Computed values

Task: estimate the RPBE//rev-vdW-DF2 result for the reaction cyclo[C(CH2CH3)CH2CH2CHCH]* → EtCpH* + H* on Ru(10-11) (EtCpH: 1-ethylcyclopentadiene).
Answer: activation barrier relative to the adsorbed reactant 0.15 eV

Q: What does one-shot HSE06 on r2SCAN+rVV10 orbitals and geometries give for an antipolar o-ZrO₂ (001) film (Pbca, freestanding, 8 cation layers thick) (indexed with a = 10.1 Å, b = 5.3 Å, c = 5.1 Å, no adsorbates) (remark: not checked against measurements; the k-mesh can miss a band edge)?
A: The mean ionization potential (IP) of the top and bottom surfaces is 7.75 eV, the χ (mean of both faces) is 2.67 eV and the calculated band gap (counting any surface states) is 5.08 eV.

Task: estimate the r²SCAN result for Mg on Mo's site in MoSi2 [I4/mmm].
Answer: relaxation volume in a 225-site supercell 6.0 Å³, d_min(defect–Si) 2.67 angstrom and Bader charge on the Mg point-defect atom 1.63 e

Q: What does harmonic transition-state theory on r2SCAN+rVV10//rev-vdW-DF2 give for CH₃C(C)CH₃(ad) → CH₃C(C)CH₂(ad) + H(ad) on β-Mo₂N(001) (Mo/N-terminated) (remark: the same calculation in rev-vdW-DF2 missed its lab check on barriers)?
A: The log₁₀ of the forward rate constant kf (s⁻¹) at 200 °C is 5.8, the log₁₀ of the forward rate constant kf (s⁻¹) at 300 °C is 6.9, the log₁₀ of the forward rate constant kf (s⁻¹) at 400 °C is 7.7 and the 300 °C reverse rate constant per site at unit coverages, log10(k/s⁻¹) is 5.1.

Q: What does PBE0-D3(BJ) give for the gas-phase reaction TiCl3(NHMe) → TiHCl3 + HN=CH2 (remark: not checked against measurements)?
A: The ΔrH(298 K) is 251.0 kJ/mol and the reaction entropy at a temperature of 298 K and a pressure of 1 bar is 152 J/(mol K).

Q: What does HSE06 (relaxed in HSE06) give for O_i defect in amorphous In-Ga oxide, cation ratio In:Ga = 1:5 (site relaxing to a peroxide at q = 0, first O: d(O–Ga) = 1.85, 2.34 Å, second O: d(O–Ga) = 1.96 Å, d(O–In) = 2.18 Å) (remark: a learned potential made the glass; not checked against measurements, and a related check on crystals missed; one site in one model; includes a lasting rearrangement of the glass)?
A: The effective correlation energy U_eff is -0.66 eV.

Q: What does r²SCAN give for the point defect Asᵢ in rutile TiO₂?
A: The net atomic charge of As from Bader analysis, defect charge state +5 is 2.89 e, the net atomic charge of As from Bader analysis, defect charge state +3 is 1.97 e and the net atomic charge of As from Bader analysis, defect charge state +1 is 1.26 e.

Q: What does LAK on r2SCAN geometries give for an O atom (bonded to 3 In at 2.05 to 2.09 Å) (the higher in coupling of 2 such) in non-crystalline In₂O₃ (undefected host, quenched structure no. 2) (remark: such values missed their lab check; a learned potential made the glass)?
A: The ¹⁷O NMR quadrupolar coupling parameter C_Q is 5.43 MHz.